DFT results

Cu3Li in Pm-3m, no. 221 was studied in WC, where its electronic density of states near the Fermi level (within about 0.2 eV) equals 0.309 states/eV per atom, its Fermi-surface average of v_F equals 7.789 10⁵ m/s, its modulus of rigidity (Hill average) equals 44.68 GPa, its polycrystalline Young's modulus (Hill) equals 118.6 GPa, its C11 equals 140.6 GPa and its C12 equals 100.9 GPa.
Within mBEEF, HfN4Nb2Zr in P3m1, no. 156 (on the lattice of HfZrRu2N4) is found to have an electronic density of states near the Fermi level (within about 0.2 eV) of 0.368 states/eV per atom.
Within PBEsol, Co2ScTi4Y in Pm, no. 6 (at 10 GPa) is found to have an electronic density of states near the Fermi level (within about 0.2 eV) of 1.149 states/eV per atom.
Within HSE06, Ba2PtCu in R3m (-1.5% biaxial strain in the (0001) plane) is found to have an electronic density of states near the Fermi level (within about 0.2 eV) of 0.770 states/eV per atom, a Fermi-surface average of v_F of 3.762 10⁵ m/s, a ΔE vs. the undeformed cell of 4.229 meV atom⁻¹ and an average in-plane normal stress (+ tensile, − compressive) of -1.173 GPa.
Within HSE12s, MoAg in R-3m is found to have an electronic density of states near the Fermi level (within about 0.2 eV) of 0.561 states/eV per atom and a Fermi-surface average of v_F of 8.382 10⁵ m/s.
Within LDA (VWN), inverse Heusler FeGaTi2 (+2.4% uniaxial strain along [111], other dimensions held) is found to have an electronic density of states near the Fermi level (within about 0.2 eV) of 1.700 states/eV per atom and a Fermi-surface average of v_F of 1.444 10⁵ m/s.
Within SCAN, white tin (Sn) (+1.2% uniaxial strain along [001]) is found to have an electronic density of states near the Fermi level (within about 0.2 eV) of 0.458 states/eV per atom and a Fermi-surface average of v_F of 12.97 10⁵ m/s.
Within LDA, Ga4P3N in Pm-3m (remark: doubtful) is found to have an electronic density of states near the Fermi level (within about 0.2 eV) of 0.439 states/eV per atom.
Within HSE06, Al5CoTa in P4/mmm, no. 123 is found to have an electronic density of states near the Fermi level (within about 0.2 eV) of 0.338 states/eV per atom.
Nb3W5 in Im-3m was studied in TM, where its electronic density of states near the Fermi level (within about 0.2 eV) equals 0.479 states/eV per atom.
TiIrRhAl in I-4m2 was studied in HSE06, where its electronic density of states near the Fermi level (within about 0.2 eV) equals 0.198 states/eV per atom and its Fermi-surface average of v_F equals 8.210 10⁵ m/s.
Within HSE06, GaGeMn6 in P4/mmm, no. 123 is found to have an electronic density of states near the Fermi level (within about 0.2 eV) of 0.348 states/eV per atom, a spin polarization near the Fermi level of 19.93 % and a max. atomic spin moment m_s of 4.533 Bohr magnetons.